{"formula": "one additional B atom incorporated in an amorphous Ti60Ni40 matrix", "case": "average over structural realizations", "xc": "r2SCAN on a learned potential's geometries", "remark": "the chain of hops may not join up in DFT; a learned potential made the glass", "⟨a⟩ along the easiest percolating path [Å]": 1.8}
{"formula": "amorphous InGaZnO4 generated with a cooling rate of 3 K/ps", "case": "In atom (bonded to 5 O; 2.67 Å from the defect) at interstitial H (charge +1; as a hydroxyl; nearest metals Ga at 2.2 Å, Zn at 2.4 Å, Zn at 2.4 Å, Zn at 2.5 Å and In at 2.7 Å)", "xc": "r2SCAN meta-GGA", "remark": "not checked against measurements; a learned potential made the glass; without the cell's charged background, about 0.2 eV higher per unit of positive charge; with the core hole its sign may differ", "In 1s XPS binding energy shift (initial-state approximation) referenced to the mean of all In sites in the defect-free film [eV]": -0.04, "initial-state In 1s core-level binding energy shift relative to the same atom in the defect-free structure [eV]": 0.17}
{"formula": "vacuum-separated HfO2 (001) slab containing 6 cation layers and constructed from the monoclinic structure (space group P21/c)", "case": "p(2×1), clean surfaces, 2 Sc on Hf sites plus 1 O vacancy per 53 Å², dopants one cation layer below the surface", "xc": "r2SCAN+rVV10", "remark": "not checked against measurements; the k-mesh can miss a band edge", "ionization energy (IE) on the side nearer the dopant atoms [eV]": 6.98, "ionisation potential of the surface furthest from the dopants [eV]": 7.40, "electron affinity (E_vac − E_C), near-dopant face [eV]": 3.37, "electron affinity (EA) at the face farther from the dopants [eV]": 3.79, "theoretical energy gap (counting any surface states) [eV]": 3.61}
{"formula": "gaseous BBr2(SH)", "case": "name: dibromo(sulfanyl)borane", "xc": "G0W0@ωB97X-D3(BJ)//ωB97X-D3(BJ)", "BE of occupied level 7 (levels counted from the highest, degeneracies grouped) [eV]": 15.2, "BE of occupied level 8 (levels counted from the highest, degeneracies grouped) [eV]": 17.0}
{"formula": "Al/Ru-terminated RuAl(110) with adsorbed CH2C(C)CC", "xc": "rev-vdW-DF2", "net Bader charge of the adsorbate [e]": -1.73, "work function shift on adsorption at 1 adsorbate per 1.01 nm² [eV]": -0.10, "largest harmonic frequency of the adsorbed species [cm^-1]": 3126}
{"formula": "silicon (100) surface in the 2×1 reconstruction with one hydrogen atom bonded to each dimer atom", "case": "Cu atom (in C5H12CuNO; bonded to O and N, and to 2 Si of the surface) of the adsorbed product of the step Si-H* + Cu(dmap)2 → Si-Cu(dmap)* + Hdmap (dmap = 1-dimethylamino-2-propoxo), θ = 0.85 nm⁻²", "xc": "r2SCAN on r2SCAN+rVV10 geometries", "remark": "the product may have lower forms", "Cu Bader charge (ground state) [e]": 0.35, "Bader charge of Cu with the core hole (hole charge included) [e]": 0.86, "Cu atomic spin moment (ground state) [μB]": 0.17, "local spin magnetic moment on Cu in the core-hole state [μB]": 0.04, "adsorbate's uptake of Bader electrons in response to core ionisation (overstates the charge transfer)": 0.42}
{"formula": "Si0.5Ge0.5(100) with Si–OH and Ge–H on every dimer, alternating between the two sides of the row", "case": "etch step (*Ge)2(*GeH)Si(OH) + HF(g) → (*Ge)2SiF(OH) + *GeH2 (HF breaking the Si-Ge dimer bond), site: Si, initial bonds: O 1.66 Å, Ge 2.39 Å, Ge 2.39 Å, Ge 2.46 Å, bond broken: 2.46 Å, cell area: 1.22 nm²", "xc": "HSE06-D3(BJ)//r2SCAN+rVV10", "remark": "its k-points omit Γ, so the gap may be too wide; one random arrangement of the alloy", "theoretical band gap of the thin slab before the reaction step, including surface states [eV]": 1.89, "slab valence band maximum (VBM) including surface states, relative to vacuum, before reaction [eV]": -4.99, "lowest unoccupied orbital energy of the initial slab on the absolute vacuum scale [eV]": -3.10, "theoretical thin-slab bandgap (transition state, surface states included) [eV]": 1.91, "theoretical thin-slab band gap including surface states with the products adsorbed [eV]": 1.93}
{"formula": "a Si dangling bond (backed by two C and one N) with added OH near the interface of nitrided SiO2 on 4H-SiC(11-20)", "case": "0.7 Å into the 4H-SiC from interface 2", "xc": "r2SCAN meta-GGA", "remark": "one site in one model; its depth differs with its charge; this method missed its lab check", "O-H bond length, charge state 0 [Å]": 0.967, "ω_e of the O-H stretch, charge state 0 [cm^-1]": 3680, "anharmonic oxygen-hydrogen stretching wavenumber, charge 0 [cm^-1]": 3463, "harmonic O–²H stretching frequency, charge state 0 [cm^-1]": 2679, "anharmonic stretch wavenumber of the O-D bond, charge 0 [cm^-1]": 2564}
{"formula": "monoclinic zirconium oxide", "case": "Hf–C defect pair (HfZr–CO), charge +1, spin 1/2, on the O site with 3 Zr at a mean 2.09 Å, about C1 symmetry, nucleus: Zr with 7 O at 2.04 to 2.29 Å, 3.15 Å from the atom with the most spin", "xc": "PBEsol on HSE06 geometries", "remark": "the isotropic part lacks core polarization", "⁹¹Zr anisotropic hyperfine coupling constant b (A∥ = a + 2b) [MHz]": -2.45}
{"formula": "wet-etch step in which NH3 in water breaks the Al-N bond of the AlN cluster model Al(OH)2(H2O)-NHAl(OH)2(H2O)", "case": "1 M etchant, 3 more waters treated explicitly, bond from the metal to the incoming group forms first", "xc": "ωB97M-V/SMD//B3LYP-D4", "remark": "this method missed its lab check; the metal has fewer neighbors than in many solids, so may react far more easily than its film; the metal may hold too few waters; ωB97M-V's barriers on metals are below measured ones; forms with a further bridge, which can be much lower, were left out", "gas-phase electronic term ΔE‡_gas of the Gibbs energy of activation at 25 °C [kJ mol⁻¹]": 6.3, "implicit solvation contribution to the free energy barrier at 25 °C [kJ mol⁻¹]": 56.2, "ZPE part of the Gibbs barrier (25 °C) [kJ mol⁻¹]": -4.6, "−TΔS contribution to ΔG‡ at 25 °C [kJ mol⁻¹]": 4.3}
{"formula": "reaction AlH2(iPr-amd)* → AlH2* + iPr-amd* on Al/Cu-terminated η2-CuAl(001) (axes b < c < a)", "case": "iPr-amd: N,N'-diisopropylacetamidinate", "xc": "harmonic transition-state theory on optB88-vdW//rev-vdW-DF2", "remark": "the same calculation in rev-vdW-DF2 missed its lab check on barriers; the barrier may be too low, as DFT didn't follow the whole path", "log10 of the forward rate coefficient in s⁻¹ at 200 °C": 4.9, "log10 of the forward rate coefficient in s⁻¹ at 300 °C": 6.3, "log10 of the forward rate coefficient in s⁻¹ at 400 °C": 7.3, "log10 of the reverse rate coefficient in s⁻¹ per surface site at 300 °C, for unit coverages of the reacting species": 5.2, "log10 of the reaction probability per gas-surface collision at 300 °C": 0.0}
{"formula": "zinc-blende ZnS", "sg": "F-43m", "case": "Be on Zn's site next to a vacancy of Zn, in the lowest form on its migration path", "xc": "r2SCAN meta-GGA", "remark": "not checked against measurements", "trace of the relaxation volume tensor for q = -2, E_F at the VBM [Å3]": -19.6, "Ω_rel for q = -2 with E_F at the conduction-band minimum [Å3]": -38.4}
{"formula": "single Pt atom on suspended pristine single-layer 1H-WSe2, 2% biaxial tension applied", "xc": "r2SCAN+rVV10", "remark": "this method missed its lab check; the top is a crossing of two electronic states", "relative energy of the permeation transition state (reference: isolated atom) [eV]": -1.12, "ΔE_TS for passing through the sheet (ref. bulk Pt) [eV]": 4.99}
{"formula": "reaction Si2H6* → 2 SiH3* on Co/Si-terminated CoSi(100) precovered with 0.6 iPr-dad per nm²", "case": "1.56 nm² cell, iPr-dad: 1,4-diisopropyl-1,4-diazabutadiene", "xc": "r2SCAN+rVV10//rev-vdW-DF2", "remark": "the same calculation in rev-vdW-DF2 missed its lab check on clean surfaces' barriers; it may split as it lands; the slab's lower magnetic state isn't used", "activation energy from the adsorbed reactant [eV]": 0.87}
{"formula": "wurtzite AlN", "sg": "P63mc", "case": "Ca on Al's site next to a vacancy of N, net spin 1 μB at charge -1 and 0 μB at charge -2", "xc": "DD-r2SCAN", "remark": "a lower electronic state was found; such values missed their lab check", "PL band width W(0 K) for hole capture by the -2 state [eV]": 0.49}
{"formula": "rhombohedral LaAlO3", "sg": "R-3c", "case": "Co on Al's site, in its lowest form at each charge", "xc": "HSE06 hybrid DFT", "remark": "rough, as the host's stress is far from linear; not checked against measurements", "lowest principal value of the force dipole tensor at defect charge q = 0 (positive when it dilates the crystal) [eV]": -0.7, "P_2 (q = 0), elastic dipole tensor eigenvalue with P_1 ≤ P_2 ≤ P_3 (positive for expansion) [eV]": 0.0, "largest eigenvalue of the defect force-dipole tensor at charge 0 (positive when the defect expands the lattice) [eV]": 0.0}
{"formula": "loss of one H atom from adsorbed SiH3Cl to the Si/Ti-terminated Ti5Si3(0001) surface, leaving SiH2Cl* and H*", "xc": "harmonic transition-state theory on rev-vdW-DF2", "remark": "this method missed its lab check on barriers; the saddle has no imaginary mode on a rigid slab; the program warned about an electronic state; the barrier may be too low, as DFT didn't follow the whole path; it probably has a faster way to split", "log10 of the reaction probability per gas-surface collision at 300 °C": 0.0}
{"formula": "amorphous InGaZnO_x (In/Ga/Zn molar ratio 2/3/1)", "case": "O atom (bonded to 2 In and 2 Ga; 2.64 Å from the defect) at an O vacancy (charge +2; the missing O was bonded to 4 In; nearest metals In at 2.0 Å, In at 2.3 Å, In at 2.3 Å, In at 2.4 Å and Ga at 3.8 Å)", "xc": "r2SCAN meta-GGA", "remark": "such values missed their lab check; a learned potential made the glass; includes a lasting rearrangement of the glass", "¹⁷O QCC (C_Q) [MHz]": 3.38, "electric field gradient asymmetry parameter": 0.86}
{"formula": "(0001) surface of β-Si3N4 covered with NH2 (6.0 nm⁻²) and NH (6.0 nm⁻²)", "case": "reaction Si-N-H* + WF6 → Si-N-WF5* + HF (next cycle's ligand exchange; following N-H* + SiCl4 → N-SiCl3* + HCl and then N-SiCl3* + NH3 → N-SiCl2(NH2)* + HCl and then N-SiCl2(NH2)* + NH3 → N-SiCl(NH2)2* + HCl and then N-SiCl(NH2)2* + NH3 → N-Si(NH2)3* + HCl; the grafted Si is bonded to one NH of the surface), 1.50 nm² supercell", "xc": "RPBE//r2SCAN+rVV10", "remark": "not checked against measurements", "E_ads before reaction (negative = bound) [eV]": 0.70, "reaction energy from separated reactants to separated products [eV]": 0.82, "pre-desorption reaction energy E_rxn (vs. separated reactants) [eV]": 0.59, "energy required to desorb the gaseous product [eV]": 0.22}
{"formula": "the reaction Ru(hfac)2(CO)2* → Ru(hfac)(CO)2* + hfac* on Ru(0001) precovered with 3.8 NH per nm²", "case": "1.59 nm² cell, hfac: hexafluoroacetylacetonate", "xc": "rev-vdW-DF2", "remark": "this method missed its lab check on clean surfaces' barriers; any barrier to entering the layer is left out; DFT didn't follow the whole path", "apparent activation barrier, referenced to the gas-phase reactant [eV]": -2.17}
{"formula": "GaAs(110), with one OH on each top Ga and one H on each top As", "case": "band of the Ga-O stretch of OH bonded to Ga (4 modes per cell) at the reacting site after the step O-H* + MoO2Cl2 → O-MoO2Cl* + HCl, 1.4 nm² cell", "xc": "rev-vdW-DF2", "remark": "the product may have lower forms", "d_avg of the bonds involved in the stretching mode [Å]": 1.831}
{"formula": "SiO2 (amorphous, densified)", "case": "reaction Si-O + NH3 → Si-NH2 + H-O of one molecule with one Si-O bond, representative scissile bond of 1.61 Å, attacked Si center 4-fold coordinated by O, departing O 2-fold by Si with a bond angle of 148°", "xc": "rev-vdW-DF2 on r2SCAN+rVV10 geometries", "remark": "not checked against measurements; the glass is a bond-switching model", "energy of the unreacted molecule adjacent to the bond vs. the isolated molecule and guest-free glass [eV]": -0.07}
{"formula": "(111) face of bare aluminum", "case": "ordered monolayer of the alkyne C14H26 (R-C≡CH → RCC* + ½ H2, R = dodecyl), molecules packed at 3.63 per nm², 1 to a cell", "xc": "BEEF-vdW on rev-vdW-DF2 geometries", "remark": "not checked against measurements", "substrate workfunction (WF) before SAM deposition [eV]": 4.28}
{"formula": "fluorinated α-Al2O3(0001), with 10.2 F per nm²", "case": "reaction Al* + 3 F* + 2 iPrOH(g) → Al vacancy + AlF(OiPr)2(g) + 2 HF(g) at a top Al atom (originally bonded to 3 F and 3 O), in a rebuilt form of the surface, 1.37 nm² cell", "xc": "r2SCAN+rVV10", "remark": "this method missed its lab check on which materials etch; the surface has many rebuilt forms, and lower ones may exist", "ΔE_overall per atom removed [eV]": 5.76}